Computed values

optB88-vdW run on HfZrSbAs [P-3m1], neutral Sb interstitial, 32-atom supercell, referenced to the pure elements (remark: doubtful: it includes the strain energy of another functional's geometry) finished: formation energy E_f = 5.27 eV
HSE03 run on In₅Ge [Cmmm], (010) face, film 8.2 angstroms in thickness (remark: doubtful) finished: work function φ = 3.91 eV